Computed values

FeBr3 (R-3, rhombohedral) by rev-vdW-DF2 -> lattice constant a 6.400 angstrom, c 17.79 angstrom; vs observed: a = 6.42, c = 18.4 Å (α-TiCl3 type, X-ray diffraction)
BN (I-4m2), neutral B vacancy, under -2% of biaxial strain in the (001) plane, 32-atom cell by PBE -> mean outward relaxation of the nearest neighbours around the defect 0.124 angstrom, maximum host-atom displacement 0.124 angstrom
Cs2GeCl6 (Fm-3m), (111) surface, 11.8 Å film by HSE06 -> theoretical band gap 3.70 eV
W4GeSi7 (Amm2), Ga substituting for Si (site 3 of 5), 1 in 14 by PBE -> lattice constant a 3.248 angstrom, length of lattice vector b 6.499 angstrom, c 15.95 angstrom, average distance from the impurity site to the 10 nearest atoms 2.681 angstrom, ΔV_atom/V_atom 0.779 %
TiGe2O6 (C2) by PBE0 -> theoretical band gap 6.80 eV
ordered Sc0.5Al0.5N (P4/mmm, tetragonal), neutral scandium vacancy (V_Sc), simulation box of 32 atoms by LDA -> theoretical largest Eg near the Fermi energy 1.365 eV, theoretical E_gap (HOMO-LUMO) 0.000 eV
ordered In0.25Ga0.75N (P1, triclinic) by GFN1-xTB (tight binding) -> volume per atom 13.9 Å³/atom
ordered Mg0.25Cd0.75O (Pm, monoclinic) by r2SCAN -> mean interatomic distance between cadmium and its 4 nearest neighbouring atoms 2.201 angstrom